First-principles data

DFT (r2SCAN) run on ScInAl₂O₆ (space group P-3m1, No. 164) finished: E_f = -3.06 eV/atom